Simulation summary

According to SOGGA, Ca2Ir2GaSi in P4mm has an electronic DOS in a window of about ±0.4 eV centered on the Fermi energy of 0.416 states/eV per atom.